When the reaction Mg-O + NH3 → Mg-NH2 + H-O of one molecule with one Mg-O bond in a-CaMgSi2O6 (typical Mg–O bond of 1.96 Å, with 4 O around the attacked Mg and 1 Si, 1 Mg and 1 Ca on the leaving O, at angles of 104° and 127° to the bond) is calculated with transition-state theory on r²SCAN+rVV10 (remark: not checked against measurements; a learned potential made the glass; other bonds change too; the search is unsure in glasses with a metal; includes the molecule's move from another atom, where it may react more easily; the attacked bond doesn't fully break; no tunnelling or back reaction), the log10 of the rate constant in s⁻¹ (once the molecule is beside the bond, 400 °C) is 0.7 and the log10 of the rate constant in s⁻¹ (once the molecule is beside the bond, 900 °C) is 6.0.
We ran rev-vdW-DF2 + harmonic transition-state theory on inward hopping of H atoms at the RuAl(110) surface with Al/Ru termination (depth window 0–2.15 Å → 2.15–4.3 Å for the most weakly bound of 10.5 H nm⁻² (8/cell), between the most stable sites of each window, other adatoms on the surface, no tunneling) (remark: not checked against measurements) and found that its log10 of the rate constant in s⁻¹ (200 °C) is 12.0, its log10 of the rate constant in s⁻¹ (300 °C) is 12.2 and its log10 of the rate constant in s⁻¹ (400 °C) is 12.4.
When penetration of atomic nitrogen into the silicon-terminated (021) surface of ZrSi2 (axes c < a < b, the most weakly bound atom of an adsorbed layer of 4.9 N atoms/nm² (3 per cell), with the others left on the surface, from its most stable site up to 2.58 Å deep to that 2.58 to 5.16 Å deep) is calculated with rev-vdW-DF2 + harmonic transition-state theory (remark: not checked against measurements; a lower route may have been missed), the log10 of the rate constant in s⁻¹ (200 °C) is -12.1, the log10 of the rate constant in s⁻¹ (300 °C) is -7.7 and the log10 of the rate constant in s⁻¹ (400 °C) is -4.6.
When N out-diffusion at the Mo/Si-terminated tetragonal MoSi2(110) surface (N coverage 5.6 nm⁻² (3 per cell), least strongly bound atom, lowest-energy site at depth 2.15–4.3 Å → lowest-energy subsurface site at depth ≤ 2.15 Å, others stay on the surface) is calculated with rev-vdW-DF2 + harmonic transition-state theory (remark: not checked against measurements), the log10 of the rate constant in s⁻¹ (200 °C) is 6.4, the log10 of the rate constant in s⁻¹ (300 °C) is 7.6 and the log10 of the rate constant in s⁻¹ (400 °C) is 8.4.
When outward F diffusion at Mo(111) (F_sub → F_ads at 1.9 atoms nm⁻², minimum-energy sites, subsurface site taken within the first 2.15 Å) is calculated with RPBE + harmonic transition-state theory on rescaled rev-vdW-DF2 geometries and vibrations (remark: not checked against measurements), the log10 of the rate constant in s⁻¹ (200 °C) is 5.8, the log10 of the rate constant in s⁻¹ (300 °C) is 7.0 and the log10 of the rate constant in s⁻¹ (400 °C) is 7.9.
When inward diffusion of C on Si/Ti-terminated TiSi2 (C54) (131) (Miller indices for a < b < c, carbon at 1.4 atoms/nm², surface-to-subsurface, from the lowest-energy surface site to the lowest-energy site 0–2.15 Å deep) is calculated with rev-vdW-DF2 + harmonic transition-state theory (remark: not checked against measurements; the highest saddle may be that of a move along the surface; rough, as the saddle is mainly a motion of other atoms; the saddle leads to a state with a displaced host atom), the log10 of the rate constant in s⁻¹ (200 °C) is 6.9, the log10 of the rate constant in s⁻¹ (300 °C) is 8.0 and the log10 of the rate constant in s⁻¹ (400 °C) is 8.7.
We ran BEEF-vdW + harmonic transition-state theory on rescaled rev-vdW-DF2 geometries and vibrations on N migration toward the Si-terminated (011) face of IrSi from below (in the b < a < c setting, the most weakly bound of 4 N adatoms per cell (5.1 nm⁻²), from its most stable site up to 2.15 Å beneath the surface to its most stable site on the surface, the others remaining adsorbed) (remark: not checked against measurements; the layer reconstructs the surface, and other reconstructions may be lower; a whole plane shifted sideways, so it may depend on the slab's size; metastable, as a structure with another adatom moved lies lower; the saddle leads to a state with another adatom moved) and found that its log10 of the rate constant in s⁻¹ (200 °C) is -1.4, its log10 of the rate constant in s⁻¹ (300 °C) is 1.2 and its log10 of the rate constant in s⁻¹ (400 °C) is 3.0.
When the reaction Ge-Se + HBr → Ge-Br + H-Se of one molecule with one Ge-Se bond in a-GeSe2 (attack on the Ge of an GeSe3 unit at one 2.5 Å bond chosen for a low saddle point, leaving Se shared by 2 Ge with a bridging angle of 93°) is calculated with transition-state theory on r²SCAN+rVV10 (remark: not checked against measurements; a learned potential made the glass; may be several orders of magnitude too high; no tunnelling or back reaction), the log10 of the rate constant in s⁻¹ (once the molecule is beside the bond, 25 °C) is 2.8 and the log10 of the rate per bond in s⁻¹ (in equilibrium with the gas at 1 bar, 25 °C) is 2.4.
When the reaction Si-O + H2 → Si-H + H-O of one molecule with one Si-O bond in a-Hf2Si2O5N2 (at one 1.59 Å bond picked as typical, with the attacked Si bonded to 2 O and 2 N, and the leaving O to 1 Si and 1 Hf at an angle of 171° to the bond) is calculated with transition-state theory on r²SCAN+rVV10 (remark: not checked against measurements; a learned potential made the glass; other bonds change too; the search is unsure in glasses with a metal; the attacked bond doesn't fully break; no tunnelling or back reaction), the log10 of the rate constant in s⁻¹ (once the molecule is beside the bond, 400 °C) is -8.7, the log10 of the rate per bond in s⁻¹ (in equilibrium with the gas at 1 bar, 400 °C) is -11.8, the log10 of the rate constant in s⁻¹ (once the molecule is beside the bond, 900 °C) is -0.3 and the log10 of the rate per bond in s⁻¹ (in equilibrium with the gas at 1 bar, 900 °C) is -3.9.